DFT results

Q: What does linear response in r²SCAN give for Pd3Al2 in I4/mmm?
A: The electron-phonon coupling λ is 0.29.

Q: What does r²SCAN give for TiMnSn4 in P6222?
A: The shear modulus is 34 GPa and the Young's modulus is 88 GPa.

Q: What does r²SCAN give for the (0001) surface of KZnSb in P63/mmc?
A: The ionization energy is 1.46 eV.

Q: What does a fit to the RPA's screening (on r²SCAN's bands) give for orthorhombic Cd2O3Zn in Imm2, no. 44?
A: The inverse range of the screening is 1.28 Å⁻¹.

Task: estimate the r²SCAN result for cubic Au5Cd8 in I-43m, no. 217.
Answer: magnetic moment 0.00 μB per atom

Task: estimate the r²SCAN result for a (310)-oriented monoclinic AsGe2Mg2P3 surface in C2, no. 5 (remark: may be polar).
Answer: surface energy 0.88 J/m²

Task: estimate the r²SCAN result for a (121)-oriented orthorhombic inverse perovskite Ca3GeO surface in Pnma, no. 62.
Answer: surface energy 0.85 J/m²

Task: estimate the r²SCAN result for monoclinic IrO5V in C2/c, no. 15.
Answer: largest atomic moment 0.31 μB, magnetisation 0.00 T and lead of parallel spins over the best other order -5 meV per magnetic atom

Task: estimate the Boltzmann equation in r²SCAN+U result for orthorhombic InMoO4 in Cmmm, no. 65.
Answer: share of the lattice thermal conductivity that is tunnelling between modes at 300 K by the Boltzmann equation in r2SCAN+U 2.46 % and mean width of the phonons, as a share of their frequency, at 300 K by the Boltzmann equation in r2SCAN+U 2.34 %

Task: estimate the r²SCAN result for Ba2InO3I in P4/nmm.
Answer: bulk modulus 32 GPa

Q: What does HSE give for DySnSbO6 in P312?
A: The lattice thermal conductivity along a at 300 K by the Boltzmann equation in HSE06 is 13.41 W/(m K), the lattice thermal conductivity along b at 300 K by the Boltzmann equation in HSE06 is 13.41 W/(m K), the lattice thermal conductivity along c at 300 K by the Boltzmann equation in HSE06 is 10.05 W/(m K), the free path beyond which half of the heat is carried at 300 K by the Boltzmann equation in HSE06 is 66.4 nm, the mean lattice thermal conductivity with one isotope of each element at 300 K by the Boltzmann equation in HSE06 is 12.44 W/(m K) and the share of the heat-carrying phonons' scattering that is by four-phonon collisions at 300 K by the Boltzmann equation in HSE06 is 3.8 %.

Task: estimate the r²SCAN result for a (001)-oriented orthorhombic As2S5 surface in Pccn, no. 56.
Answer: ionization energy 5.95 eV

Q: What does r²SCAN give for a (131)-oriented monoclinic C6Hf5Ta surface in C2/m, no. 12?
A: The work function is 3.71 eV.

Task: estimate the r²SCAN result for a (011)-oriented orthorhombic BaH2O surface in Pnma, no. 62.
Answer: ionization energy 4.37 eV

Task: estimate the r²SCAN+rVV10 result for a (211)-oriented tetragonal BeCu2SnTe4 surface in I-4, no. 82 (remark: may be polar).
Answer: surface energy 0.58 J/m²

Q: What does r²SCAN+U give for alpha-MnMoO4 in C2/m?
A: The calculated band gap is 2.66 eV.